We ran SevenNet-0 (machine-learned potential) on RuCu [P4/mmm, no. 123] and found that its cell volume per atom is 13.2 Å^3/atom.
We ran PET-OMat-S (machine-learned potential) on ordered Cd₀.₆₂₅Hg₀.₃₇₅Te [Pm, no. 6] (Pm order with 54% unlike pairs) and found that its cell volume per atom is 36.6 Å^3/atom.